{"formula": "C on O's site near the interface of amorphous SiO2 on β-Ga2O3(-201)", "case": "3.2 Å inside β-phase Ga2O3 from interface #1", "xc": "HISS", "remark": "one site in one model; includes a wider rearrangement of the stack; an unsure charge correction; the same calculation in HSE06 missed its lab check", "transition level above valence band of β-Ga2O3 (+4/-2) [eV]": 3.52}
{"formula": "missing O atom near the interface of noncrystalline Al2O3 with the β-Ga2O3(-201) surface", "case": "β-Ga2O3 side of interface 1, 1.1 Å deep, site bound to 3 Ga atoms", "xc": "TASK", "remark": "one site in one model; a metastable level in HSE06; the same calculation in HSE06 missed its lab check", "transition level above valence band of β-Ga2O3 (+1/0) [eV]": 1.25}